DFT results

| crystal | case | functional | remark | binding energy of the reactant to the surface (negative if bound) [eV] | energy of the product state with respect to the non-interacting reactants [eV] |
|---|---|---|---|---|---|
| α-cristobalite SiO2(101) with 4.9 NH2 per nm² | etch step (*O)3Si(NH2) + H2O(g) → (*O)2Si(NH2)(OH) + *OH (H2O breaking the Si-O back bond), 1.63 nm² cell | rev-vdW-DF2//r2SCAN+rVV10 | not checked against measurements; the surface is metastable, as it has a lower form | -0.48 | -0.08 |